DFT results

TASK predicts that V2B3 in Cmcm (remark: not checked against measurements) has a G/A (ballistic) across (001) of 0.853 ×10¹⁵ S/m², a G/A (ballistic) across (100) of 0.752 ×10¹⁵ S/m², a G/A (ballistic) across (010) of 0.612 ×10¹⁵ S/m², a G/A (ballistic) across (110) of 0.748 ×10¹⁵ S/m², a G/A (ballistic) across (101) of 0.765 ×10¹⁵ S/m² and a G/A (ballistic) across (011) of 0.849 ×10¹⁵ S/m².
r2SCAN meta-GGA predicts that α-Ta5Si3 (r2SCAN-optimized geometry) has a G/A (ballistic) across (001) of 0.446 ×10¹⁵ S/m², a G/A (ballistic) across (100) of 0.421 ×10¹⁵ S/m², a G/A (ballistic) across (110) of 0.428 ×10¹⁵ S/m², a G/A (ballistic) across (101) of 0.431 ×10¹⁵ S/m² and a G/A (ballistic) across (111) of 0.434 ×10¹⁵ S/m².
HSE06 hybrid DFT predicts that LuPd2Si2 in I4/mmm (r2SCAN-optimized geometry) has a G/A (ballistic) across (001) of 0.832 ×10¹⁵ S/m², a G/A (ballistic) across (100) of 0.576 ×10¹⁵ S/m², a G/A (ballistic) across (110) of 0.549 ×10¹⁵ S/m², a G/A (ballistic) across (101) of 0.630 ×10¹⁵ S/m² and a G/A (ballistic) across (111) of 0.573 ×10¹⁵ S/m².
r2SCAN+SOC predicts that bcc Ta (r2SCAN-optimized geometry) has a G/A (ballistic) across (001) of 1.76 ×10¹⁵ S/m², a G/A (ballistic) across (110) of 1.70 ×10¹⁵ S/m² and a G/A (ballistic) across (111) of 1.70 ×10¹⁵ S/m².